Simulation summary

single Ru adatom on Mo(110) with Ga in a quarter of its top layer / RPBE (remark: not checked against measurements; the added element's arrangement is assumed) / hopping barrier along the easiest diffusion direction: 0.939 eV / energy barrier for the exchange mechanism with a surface atom: 0.850 eV
a single B adatom on Cu(111) / r²SCAN+rVV10 (remark: this method missed its lab check on barriers) / hopping barrier along the easiest diffusion direction: 0.053 eV
O/Ni(111) (single adatom) / RPBE (remark: the same calculation in r2SCAN+rVV10 missed its lab check on barriers) / hopping barrier along the easiest diffusion direction: 0.500 eV
adsorbed Cu monomer on a pseudomorphic Pd double layer on Ru(0001) / PBEsol (remark: not checked against measurements; the added element's arrangement is assumed) / hopping barrier along the easiest diffusion direction: 0.112 eV
lone In ad-atom directly on InAs(110), with no layer in between / HSE06//r²SCAN+rVV10 (remark: the same calculation in r2SCAN+rVV10 missed its lab check on barriers) / hopping barrier along the easiest diffusion direction: 0.170 eV / hopping diffusion barrier E_hop along the next-easiest direction after the easiest: 0.445 eV
a single Mn adatom on monolayer MoS2 / HSE06//r²SCAN+rVV10 (remark: the same calculation in r2SCAN+rVV10 missed its lab check on barriers; functionals disagree on its spin) / hopping barrier along the easiest diffusion direction: 0.185 eV
a single H adatom on Al(111) / RPBE (remark: the same calculation in r2SCAN+rVV10 missed its lab check on barriers) / hopping barrier along the easiest diffusion direction: 0.143 eV
a single Al adatom on bare β-Mo2N(001) / r²SCAN+rVV10 (remark: this method missed its lab check on barriers; the slab's magnetism may be an artefact) / hopping barrier along the easiest diffusion direction: 0.936 eV
single ruthenium adatom on one pseudomorphic layer of Ru on Ir(111) / RPBE (remark: not checked against measurements; the added element's arrangement is assumed) / hopping barrier along the easiest diffusion direction: 0.519 eV
Ag/Co(0001) (single adatom) / r²SCAN+rVV10 (remark: this method missed its lab check on barriers) / hopping barrier along the easiest diffusion direction: 0.040 eV
a single Ru adatom on one layer of pseudomorphic Mo on W(110) / r²SCAN+rVV10 (remark: not checked against measurements; the added element's arrangement is assumed) / hopping barrier along the easiest diffusion direction: 0.741 eV
single H adatom on a clean TiN(111) slab terminated by Ti / r²SCAN+rVV10 (remark: this method missed its lab check on barriers; the program warned about an electronic state; the slab's magnetism may be an artefact) / hopping barrier along the easiest diffusion direction: 0.395 eV
adsorbed Mo monomer on Ta(110) stretched biaxially by 1.5% / PBEsol (remark: not checked against measurements) / hopping barrier along the easiest diffusion direction: 0.687 eV
single Cu adatom on a clean WC(0001) slab terminated by W / rev-vdW-DF2 (remark: the same calculation in r2SCAN+rVV10 missed its lab check on barriers) / hopping barrier along the easiest diffusion direction: 0.195 eV
single Ru adatom on F-terminated Si(111) (one F per surface Si atom) / HSE06//r²SCAN+rVV10 (remark: the same calculation in r2SCAN+rVV10 missed its lab check on barriers; it lies within the top layers, so is no ordinary adatom; may depend on the cell and k-mesh; assumes that the spin changes freely along the path; an idealized termination) / hopping barrier along the easiest diffusion direction: 1.431 eV
single Sn atom adsorbed on graphene / PBEsol (remark: the same calculation in r2SCAN+rVV10 missed its lab check on barriers) / hopping barrier along the easiest diffusion direction: 0.006 eV